Y2TiVO6 (P21/c), at 600 K by r²SCAN+U => lattice thermal conductivity 2.9 W/(m K), isotopically pure lattice thermal conductivity 2.9 W/(m K), lattice thermal conductivity in 100 nm grains 2.4 W/(m K), lattice thermal diffusivity 0.87 mm²/s, isochoric heat capacity 3.37 MJ/(m³ K), heat capacity weighted anharmonic linewidth percent of frequency 4.8
C2 O12 P2 Sn4 (No. 14) by r2SCAN (remark: without LO-TO splitting) => highest zone-center phonon 1635 cm-1
Cr1 O5 P1 (No. 62) by r²SCAN+U => mean on site force constant (Cr) 702 N/m, mean on site force constant (P) 938 N/m, mean on site force constant (O) 350 N/m
primitive-mixed CuAu Cu2ZnSnS4 by r²SCAN+SOC (remark: The undoped crystal's own electrons and holes change the coefficient by 10 μV/K or more up to 10¹⁸ per cm³ at 300 K, up to 10²⁰ at 600 K and up to 10²⁰ at 900 K, and the second set's often at heavier doping and lower temperature too. Those values, of which some even have their sign reversed, hang on the gap, and on giving electrons and holes the same relaxation time. r2SCAN usually makes a gap too narrow. HSE06 gives these bands a gap of 0.98 eV) => undoped Seebeck coefficient with scattering by density of states (300 K) -334 μV/K, undoped Seebeck coefficient with scattering by density of states (600 K) -203 μV/K, undoped Seebeck coefficient with scattering by density of states (900 K) -156 μV/K
MgInAlF6 (P312) by r2SCAN => largest Pockels coefficient 0.70 pm/V, largest n3r 2.49 pm/V, largest n3r over the permittivity along the field 0.30 pm/V
Zr-Pt-Al-Bi compound Zr2Pt2AlBi (No. 122) by r2SCAN (remark: signs depend on the cell's orientation) => piezoelectric strain coefficient (d14) -1.0 pC/N, piezoelectric strain coefficient (d36) 0.4 pC/N
BaSr3O4 (barium strontium oxide) (No. 221) by r2SCAN => volume 18.3 Å³/atom
B6 Ga1 O18 Sr6 Y1 (No. 148) by r2SCAN => rms displacement at 298 K (Sr, c) 0.082 Å, rms displacement at 298 K (Sr, perpendicular to c) 0.084 Å, rms displacement at 298 K (Y, c) 0.067 Å, rms displacement at 298 K (Y, perpendicular to c) 0.075 Å, rms displacement at 298 K (Ga, c) 0.066 Å, rms displacement at 298 K (Ga, perpendicular to c) 0.070 Å
Ba2MgP2 (Ibam), electrons by HSE06+SOC => highest power factor over relaxation time (300 K) 6.0 ×10¹⁰ W/(m K² s), highest power factor over relaxation time (600 K) 20 ×10¹⁰ W/(m K² s), highest power factor over relaxation time (900 K) 37 ×10¹⁰ W/(m K² s)
NiPdF6 (nickel palladium fluoride) (No. 148) by r²SCAN+U => isochoric specific heat at 298 K 0.577 J/(g K)
O7 P2 Sn1 (No. 2) by r2SCAN => highest phonon frequency 1284 cm-1, highest longitudinal phonon frequency at gamma 1284 cm-1, mean phonon frequency 525 cm-1, Debye temperature of the mean phonon frequency 1008 K, widest phonon gap 215 cm-1, zero point energy 97.7 meV/atom
wurtzite-stannite Cu2CdSiSe4 by r2SCAN => elastic constant (C11) 103 GPa, elastic constant (C12) 52.5 GPa, elastic constant (C13) 43.8 GPa, elastic constant (C22) 97.6 GPa, elastic constant (C23) 40.6 GPa, elastic constant (C33) 125 GPa